r²SCAN+rVV10 predicts that a freestanding (110)-oriented monoclinic Hf₀.₅Zr₀.₅O₂ (P21/c) thin film with a thickness of 8 cation layers (38 Å² in-plane cell with alternate Hf and Zr layers, 1 O removed and 1 NH substituted at each of the two surfaces) (remark: not checked against measurements) has a surface stress component parallel to the 5.27 Å lattice vector (positive = tensile) of -3.14 N/m, a surface stress τ transverse to the 5.27 Å unit-cell edge (τ > 0 tensile) of 1.48 N/m and an absolute value of the shear surface stress τ_xy with x parallel to the 5.27 Å lattice vector of 0.05 N/m.